Computed values

1. HCOOH* → HCO* + OH* on ruthenium(0001) with a preadsorbed chd layer of 1.9 molecules per nm², 1.59 nm² cell, chd: 1,3-cyclohexadiene: rev-vdW-DF2 stretched C-O bond length in the TS geometry (bond breaking) 1.93 Å, transition-state imaginary-mode wavenumber with immobile slab atoms, sign dropped 271 cm^-1, net adsorbate charge at the transition state from Bader analysis -0.82 e, E_ZPE(TS) − E_ZPE(IS) -0.04 eV
2. CHCHO* → C2H2* + O* on Ir(100): rev-vdW-DF2 stretched C-O bond length in the TS geometry (bond breaking) 1.91 Å, transition-state imaginary-mode wavenumber with immobile slab atoms, sign dropped 409 cm^-1, net adsorbate charge at the transition state from Bader analysis -0.86 e, E_ZPE(TS) − E_ZPE(IS) -0.07 eV